With HSE06, we obtain for V(Ga) in ZB gallium(III) arsenide (charge -1, spin 1, about C3v symmetry, nucleus: As with 4 Ga at 2.45 to 2.48 Å, 4.13 Å from the atom with the most spin, mean of 6 alike) (remark: probably depends on the cell's size) a quadrupole coupling eQVzz/h of ⁷⁵As of 13.3 MHz, a field-gradient asymmetry η of 0.75, a net spin on the atom (in its Voronoi cell) of 0.043 electrons, a net s spin on the atom (in its PAW sphere) of 0.001 electrons and a net p spin on the atom (in its PAW sphere) of 0.025 electrons.